## ScCoPdIn in P4/nmm, (100) surface
r2SCAN results
surface energy: 1.51 J/m2

## Co3Au in No. 194
r2SCAN results
volume: 12.6 Å³/atom

## Ni3In2O6 in No. 12
r2SCAN+U results
largest atomic moment: 1.69 μB
magnetisation: 0.00 T
lead of parallel spins over the best other order: -3.7 meV per magnetic atom

## Pt8ReO4(PO4)(SO4)6 in No. 3
r2SCAN results
energy of formation: -1.07 eV/atom

## La2FeRhTe6 in No. 11
r2SCAN+rVV10 results
volume: 27.2 Å³/atom

## Cu2MoTe5 in No. 1
r2SCAN+rVV10 results
volume: 26.9 Å³/atom

## monoclinic GaAlO3 in C2/m
r2SCAN results
volume: 10.0 Å³/atom

## TiAlAs2 in Cmc21
r2SCAN+rVV10 results
computed band gap: 0.00 eV

## Ca2RuO5 in No. 33
r2SCAN results
energy of formation: -2.15 eV/atom

## Cu2V3O6 in No. 2
r2SCAN+U results
gain of the lowest order found, collinear or not, over the try's own: 0.0 meV per magnetic atom
gain of a non-collinear order with the crystal held: 0.0 meV per magnetic atom
gain of a non-collinear order over the lowest collinear one: 0.0 meV per magnetic atom
gain of a non-coplanar order over the lowest flat or collinear one: 0.0 meV per magnetic atom
lead of the lowest order, collinear or not, over parallel spins: 11 meV per magnetic atom
magnetisation with spins free to turn: 0.00 T

## calcite-type FeBO3 in R-3c, transition: Néel
HSE06 fit to orders results
mean-field Néel temperature by the fit to orders in HSE06: 371 K
Curie-Weiss temperature by the fit to orders in HSE06: -405 K
magnon bandwidth by the fit to orders in HSE06: 39 meV
magnon speed by the fit to orders in HSE06: 14.3 km/s

## Sr2IrO5 in No. 62
r2SCAN results
density: 6.87 g/cm³
energy above competing phases: 2 meV/atom
cohesive energy: 5.18 eV/atom

## W2Au3P5 in No. 11
r2SCAN+rVV10 results
volume: 16.1 Å³/atom

## Al5N4 in Cm
r2SCAN results
computed band gap: 0.00 eV

## Sr2MnO3 in No. 29
HSE06 results
computed least direct gap: 2.79 eV

## Sr3Cd2Pb2 in No. 71
r2SCAN results
net moment: 0.00 μB/atom

## InTi3N3 in No. 129
r2SCAN results
density: 5.93 g/cm³
energy above competing phases: 36 meV/atom
cohesive energy: 6.03 eV/atom
states at Fermi level: 0.41 per eV per atom

## Ni2Th7N5(101) surface in No. 65, nonmagnetic calculation
r2SCAN results
surface energy: 1.18 J/m2

## Y2Fe14Co3 in No. 166
r2SCAN results
bulk modulus: 147 GPa

## LiV2O5 in No. 62
r2SCAN+U results
largest atomic moment: 0.63 μB
magnetisation: 0.00 T
lead of parallel spins over the best other order: -5 meV per magnetic atom

## Zn2AuInO4 in No. 166
r2SCAN results
volume: 13.2 Å³/atom

## Hf2TiNbGa2 in P-3m1
r2SCAN results
energy of formation: -0.41 eV/atom

## La2NiGa3(11-21) surface in No. 191, nonmagnetic calculation
r2SCAN results
surface energy: 1.08 J/m2

## Sc2Mn3Ru in No. 194
PBEsol results
volume: 14.0 Å³/atom